strontium dioxide (SrO₂) [#71] by TPSS (remark: doubtful: it includes the strain energy of another functional's geometry) => relative total energy (C2/c phase taken as zero) 11.63 meV/atom